Simulation summary

formula & case & functional & remark & thermochemical threshold energy at 0 K [eV] \\
\hline
gas-phase dissociative electron attachment e⁻ + Hf(tBu)(OMe)3 → Hf(tBu)(OMe)2 + OCH3⁻ & - & r²SCAN-D4//ωB97X-D3(BJ) & not checked against measurements & 3.72 \\
the gas-phase dissociative electron attachment e⁻ + RuOCl2 → RuOCl + Cl⁻ & - & B2GP-PLYP-D3(BJ)//ωB97X-D3(BJ) & not checked against measurements; a ground state's spin is unsure & 0.24 \\
gas-phase ion-pair formation e⁻ + HNsBu2 → CH3CH2CHNHCH(CH3)CH2CH3⁺ + CH3⁻ + e⁻ & parent molecule: di-sec-butylamine & B2GP-PLYP-D3(BJ)//ωB97X-D3(BJ) & not checked against measurements & 8.26 \\
gas-phase dissociative electron attachment e⁻ + GeH(OMe) → Ge(OMe)⁻ + H & - & B2GP-PLYP-D3(BJ)//ωB97X-D3(BJ) & not checked against measurements & 2.21 \\
the gas-phase dissociative ionization e⁻ + Ti(SiH3)Cl3 → Ti(SiH3)Cl2⁺ (rearranged) + Cl + 2 e⁻ & - & CCSD(T)//ωB97X-D3(BJ) & not checked against measurements; a large triples correction & 12.33 \\
gas-phase dissociative ionization e⁻ + EtSH → C2H5⁺ + SH + 2 e⁻ & parent molecule: ethanethiol & ωB97M-V//ωB97X-D3(BJ) & not checked against measurements & 11.13 \\
the gas-phase dissociative ionization e⁻ + Hf(NMe2)2(OH) → Hf(NMe2)(OH)⁺ + NMe2 + 2 e⁻ & - & ωB97M-V//ωB97X-D3(BJ) & not checked against measurements & 9.80 \\
SiH$_3$⁻ + I dissociation channel of electron attachment to an isolated SiH$_3$I molecule & - & r²SCAN-D4//ωB97X-D3(BJ) & not checked against measurements & 1.76 \\
dissociative attachment of an electron to an isolated Ge(SH) molecule yielding SH⁻ and atomic Ge & - & PBE0-D3(BJ)//ωB97X-D3(BJ) & not checked against measurements; an atom's spin-orbit lowering may be too small & 1.19 \\
gas-phase reaction e + BCl$_3$(AsH$_3$) → AsH$_3$⁺ + BCl$_3$ + 2e & - & PBE0-D3(BJ)//ωB97X-D3(BJ) & not checked against measurements & 9.75 \\
gas-phase dissociative ionization e⁻ + GeHMe2 → GeMe2⁺ + H + 2 e⁻ & - & PBE0-D3(BJ)//ωB97X-D3(BJ) & not checked against measurements & 10.04 \\
gas-phase reaction e + Re(OH)$_4$ → OH⁺ + Re(OH)$_3$ + 2e & - & PBE0-D3(BJ)//ωB97X-D3(BJ) & not checked against measurements & 16.24 \\